Computed values

r²SCAN+rVV10 gives ZrAuRbS$_3$ (P2$_1$/m) an average atomic basin volume of rubidium from Bader analysis of 26.5 Å3, an average atomic basin volume of gold from Bader analysis of 21.6 Å3, an average atomic basin volume of zirconium from Bader analysis of 12.4 Å3 and an average atomic basin volume of sulfur from Bader analysis of 28.6 Å3.
r2SCAN gives Zr2AgAl2 (P4/mbm) an average atomic basin volume of zirconium from Bader analysis of 17.1 Å3, an average atomic basin volume of silver from Bader analysis of 27.5 Å3 and an average atomic basin volume of aluminum from Bader analysis of 16.8 Å3.
r2SCAN gives Ga$_4$Ag$_8$Ca (I4/mmm) an average atomic basin volume of calcium from Bader analysis of 14.3 Å3, an average atomic basin volume of silver from Bader analysis of 19.3 Å3 and an average atomic basin volume of gallium from Bader analysis of 15.8 Å3.
r²SCAN+rVV10 gives Rb2Li2CeTe4 (C2/m) an average atomic basin volume of rubidium from Bader analysis of 30.1 Å3, an average atomic basin volume of lithium from Bader analysis of 3.9 Å3, an average atomic basin volume of cerium from Bader analysis of 21.4 Å3 and an average atomic basin volume of tellurium from Bader analysis of 53.0 Å3.
r2SCAN gives AlZn$_2$Zr$_2$ (P4/mbm) an average atomic basin volume of zirconium from Bader analysis of 16.4 Å3, an average atomic basin volume of zinc from Bader analysis of 20.7 Å3 and an average atomic basin volume of aluminum from Bader analysis of 16.3 Å3.
r2SCAN gives Ti3Zn2Ga4 (C2/m) an average atomic basin volume of titanium from Bader analysis of 11.6 Å3, an average atomic basin volume of zinc from Bader analysis of 15.4 Å3 and an average atomic basin volume of gallium from Bader analysis of 17.7 Å3.
r²SCAN+U gives Sn$_3$MnK$_2$O$_8$ (R3m) an average atomic basin volume of potassium from Bader analysis of 21.2 Å3, an average atomic basin volume of manganese from Bader analysis of 10.9 Å3, an average atomic basin volume of tin from Bader analysis of 10.5 Å3 and an average atomic basin volume of oxygen from Bader analysis of 16.1 Å3.
r2SCAN predicts that CsCl-type InRh has an average atomic basin volume of rhodium from Bader analysis of 18.0 Å3 and an average atomic basin volume of indium from Bader analysis of 14.9 Å3.